Computed values

r2SCAN ΔSCF on r2SCAN+rVV10 geometries predicts that a surface Ru atom (bonded to 9 Ru, and to O of the adsorbate; 1.2 Å below the adsorbate-free surface's top heavy atom) beside intact adsorbed BuPO3H2 on Ru(0001)-(2×2) with 0.25 ML of O in hcp sites (coverage 0.57 per nm²) (remark: its lab check passed, but had no case like this) has a Ru 3d5/2 core-level binding energy relative to EF (calibrated against one experimental peak) of 279.80 eV, a Ru 3d5/2 core-level shift with respect to the substrate line of -0.19 eV, an initial-state contribution to the Ru 3d5/2 core-level shift relative to the substrate peak of -0.14 eV and a final-state relaxation term in BE(Ru 3d5/2) − BE(substrate Ru 3d5/2) of -0.05 eV.